PBE0-D3(BJ)//ωB97X-D3(BJ) predicts that the gas-phase dissociative electron attachment e⁻ + SnH3(vinyl) → SnH2(vinyl) + H⁻ (remark: not checked against measurements) has a thermochemical onset at 0 K of 2.48 eV.

B2GP-PLYP-D3(BJ)//ωB97X-D3(BJ) predicts that the gas-phase ion-pair formation e⁻ + SnCl(NH2)2 → SnCl(NH2)⁺ + NH2⁻ + e⁻ (remark: not checked against measurements) has a thermochemical onset at 0 K of 9.47 eV.

B2GP-PLYP-D3(BJ)//ωB97X-D3(BJ) gives the gas-phase dissociative ionization e⁻ + Zr(OtBu) → Zr + OtBu⁺ (rearranged) + 2 e⁻ (remark: not checked against measurements; spin-contaminated; an atom's spin-orbit lowering may be too small) a thermochemical onset at 0 K of 10.82 eV.

PBE0-D3(BJ)//ωB97X-D3(BJ) predicts that the CF⁻ + CF2 fragmentation channel in DEA to gaseous C2F3 (parent molecule: trifluorovinyl radical) (remark: not checked against measurements) has a thermochemical onset at 0 K of 2.59 eV.

r²SCAN-D4//ωB97X-D3(BJ) predicts that the gas-phase dissociative ionization e⁻ + IrOBr → IrO + Br⁺ + 2 e⁻ (remark: not checked against measurements; a ground state's spin is unsure) has a thermochemical onset at 0 K of 15.58 eV.

B2GP-PLYP-D3(BJ)//ωB97X-D3(BJ) predicts that the gas-phase dissociative electron attachment e⁻ + Mo(cod)(CO) → Mo(cod)⁻ + CO (cod: 1,5-cyclooctadiene) (remark: not checked against measurements; a ground state's spin is unsure) has a thermochemical onset at 0 K of 1.34 eV.

r²SCAN-D4//ωB97X-D3(BJ) gives the gas-phase dissociative ionization e⁻ + TeCl(OMe) → Te(OMe) + Cl⁺ + 2 e⁻ (remark: not checked against measurements) a thermochemical onset at 0 K of 15.78 eV.

ωB97M-V//ωB97X-D3(BJ) gives the gas-phase dissociative ionization e⁻ + Me2NNH2 → CH3N(CH2)NH2⁺ + H + 2 e⁻ (parent molecule: 1,1-dimethylhydrazine) a thermochemical onset at 0 K of 9.51 eV.

B2GP-PLYP-D3(BJ)//ωB97X-D3(BJ) gives dissociative ionization of gaseous SnFBr into SnF + Br⁺ + 2 e⁻ by electron impact (remark: not checked against measurements) a thermochemical onset at 0 K of 15.16 eV.

ωB97M-V//ωB97X-D3(BJ) gives the gas-phase ion-pair formation e⁻ + GeMe3(OMe) → GeMe3⁺ + OCH3⁻ + e⁻ (remark: not checked against measurements) a thermochemical onset at 0 K of 8.74 eV.

ωB97M-V//ωB97X-D3(BJ) gives CN⁻ formation from gaseous ClCN by electron-induced ion-pair dissociation with loss of Cl⁺ (parent molecule: cyanogen chloride) (remark: not checked against measurements) a thermochemical onset at 0 K of 13.44 eV.

CCSD(T)//ωB97X-D3(BJ) predicts that gas-phase dissociative attachment (e + Al(NH2) → NH2 + Al⁻) (remark: not checked against measurements) has a thermochemical onset at 0 K of 3.93 eV.

r²SCAN-D4//ωB97X-D3(BJ) predicts that the gas-phase ion-pair formation e⁻ + SiF(OH) → Si(OH)⁺ + F⁻ + e⁻ (remark: not checked against measurements) has a thermochemical onset at 0 K of 9.95 eV.

B2GP-PLYP-D3(BJ)//ωB97X-D3(BJ) predicts that the gas-phase dissociative ionization e⁻ + POBr → PBr⁺ + O + 2 e⁻ (remark: not checked against measurements) has a thermochemical onset at 0 K of 15.30 eV.

r²SCAN-D4//ωB97X-D3(BJ) gives ion-pair production in the gas phase (e + CF3OCH3 → CH3⁺ + CF3O⁻ + e) (parent molecule: methyl trifluoromethyl ether) (remark: not checked against measurements) a thermochemical onset at 0 K of 9.55 eV.

CCSD(T)//ωB97X-D3(BJ) predicts that the gas-phase ion-pair formation e⁻ + BOCl2 → BOCl⁺ + Cl⁻ + e⁻ (remark: not checked against measurements) has a thermochemical onset at 0 K of 9.94 eV.

PBE0-D3(BJ)//ωB97X-D3(BJ) gives the gas-phase ion-pair formation e⁻ + Ta(OMe)2 → Ta(OMe)⁺ + OCH3⁻ + e⁻ (remark: not checked against measurements; a ground state's spin is unsure) a thermochemical onset at 0 K of 10.22 eV.

CCSD(T)//ωB97X-D3(BJ) predicts that the gas-phase ion-pair dissociation e⁻ + AsHCl2 → AsCl2⁺ + H⁻ + e⁻ (remark: not checked against measurements) has a thermochemical onset at 0 K of 10.67 eV.

CCSD(T)//ωB97X-D3(BJ) gives the gas-phase dissociative ionization e⁻ + SiMe3(OH) → SiMe3⁺ + OH + 2 e⁻ (remark: not checked against measurements) a thermochemical onset at 0 K of 11.88 eV.

PBE0-D3(BJ)//ωB97X-D3(BJ) gives the gas-phase ion-pair formation e⁻ + Ta(NtBu)F2 → Ta(NtBu)F⁺ + F⁻ + e⁻ (remark: not checked against measurements) a thermochemical onset at 0 K of 10.32 eV.

B2GP-PLYP-D3(BJ)//ωB97X-D3(BJ) gives the gas-phase dissociative ionization e⁻ + SnMe(NH2) → SnMe⁺ + NH2 + 2 e⁻ (remark: not checked against measurements) a thermochemical onset at 0 K of 9.96 eV.

B2GP-PLYP-D3(BJ)//ωB97X-D3(BJ) gives the gas-phase dissociative ionization e⁻ + HfO → Hf⁺ + O + 2 e⁻ (remark: not checked against measurements; includes a large, rough spin-orbit shift; an atom's spin-orbit lowering may be too small) a thermochemical onset at 0 K of 14.98 eV.

PBE0-D3(BJ)//ωB97X-D3(BJ) gives the gas-phase EI fragmentation CH2FCHF + e⁻ → [CH2FCH]⁺ (rearrangement ion) + F + 2e⁻ (parent molecule: 1,2-difluoroethyl radical) (remark: not checked against measurements) a thermochemical onset at 0 K of 12.14 eV.

PBE0-D3(BJ)//ωB97X-D3(BJ) gives the dissociation of an isolated CFClBr molecule into CClBr and F⁻ upon capture of a free electron (remark: not checked against measurements) a thermochemical onset at 0 K of 1.14 eV.